optB88-vdW//rev-vdW-DF2 run on the reaction Rh(C2H4)2(acac)(g) + 9/4 HCHO(g) → Rh(s) + 7/2 C2H4(g) + 17/4 CO(g) + 11/4 H2(g), acac: acetylacetonate (remark: this method missed its lab check, putting depositions too far uphill) finished: reaction energy from total electronic energies = 4.36 eV, free energy of reaction, ΔGr, at 200 °C and a partial pressure of 1 bar for each gas = -1.52 eV, free energy of reaction, ΔGr, at 300 °C and a partial pressure of 1 bar for each gas = -2.57 eV, free energy of reaction, ΔGr, at 400 °C and a partial pressure of 1 bar for each gas = -3.61 eV